{"compound": "InGaZnO4 (amorphous, initially bare) after 2-for-1 substitution of F for O at 6.0 O sites per square nanometer", "system": "removal of one surface atom as GaF3(g), 1.16 nm² slab cell", "method": "rev-vdW-DF2//r2SCAN+rVV10", "remark": "not checked against measurements; an upper bound; one patch of a glass that a learned potential made", "removal energy (at the easiest site found, with any ligands taken from the surface) [eV]": 3.67}
{"compound": "Ru(10-10) slab, initially bare, with O surface coverage of 13.1 atoms per square nanometre", "system": "removal of one surface atom as Ru(g), 0.92 nm² slab cell", "method": "RPBE//r2SCAN+rVV10", "remark": "not checked against measurements; an upper bound; r2SCAN+rVV10's magnetism here may be an artefact", "removal energy (at the easiest site found, with any ligands taken from the surface) [eV]": 7.12}
{"compound": "bare buckled-dimer Si(100), p(2×2) cell, following hydrogen adsorption to 8.5 × 10¹⁴ cm⁻²", "system": "removal of one surface atom as SiH4(g), 1.18 nm² slab cell", "method": "r2SCAN+rVV10", "remark": "not checked against measurements; a rebuilt layer, which a real surface needn't reach; an upper bound", "removal energy (at the easiest site found, with any ligands taken from the surface) [eV]": 4.42}
{"compound": "bare buckled-dimer Ge(100), p(2×2) cell, following hydrogen adsorption to 1.6 × 10¹⁴ cm⁻²", "system": "removal of one surface atom as GeH(g), 1.28 nm² slab cell", "method": "rev-vdW-DF2//r2SCAN+rVV10", "remark": "not checked against measurements; an upper bound", "removal energy (at the easiest site found, with any ligands taken from the surface) [eV]": 4.56}